Simulation summary

orthorhombic Co2Al13Cd (No. 38) / PET-OMat-S (machine-learned potential) (remark: doubtful: it relaxed to a cell whose proportions differ from the given one's by over 8%) / formation energy: 0.0 eV per atom
rhombohedral LaFeO3 (No. 167), no spin / WC (remark: doubtful: it includes the strain energy of another functional's geometry) / energy relative to the ferromagnetic start: 376.6 meV per Fe atom
rhombohedral Sc4InN5 (No. 166), +0.75% uniaxial strain along [11-20] / r2SCAN / lattice constant c: 39.10 Å / density: 5.148 g/cm³ / mean distance to the nearest neighbour: 2.257 Å / shortest distance from In to its first shell of neighbours: 2.305 Å / longest distance from In to its first shell of neighbours: 2.319 Å / mean transverse strain: -0.143 %
Cd4SeTe3 (R3m), at 4 GPa / Stillinger-Weber (force field) / volume: 30 Å³ per atom
tetragonal MoFeCuIn (No. 99) / PBE / net magnetic moment: 0.5 μB per atom
GaAlN2 (P-4m2) / PBEsol / elastic constant C33: 273.9 GPa / elastic constant C44: 164.6 GPa
monoclinic Ti3VO8 (No. 12) / SCAN / theoretical band gap: 0.0 eV
Zr3Si3N8 (C2) / HSE06@PBE / theoretical smallest direct gap: 2.857 eV